Crystal & Space group & Case & Method & Result \\
\hline
layered perovskite dipotassium tetrafluorozincate & - & - & B3PW91 & calculated E_g (direct) 8.342 eV \\
SiC & P3m1 & +1.5% uniaxial strain along [11-20] & HSE06 & mean lateral strain ε_lat -0.221 % \\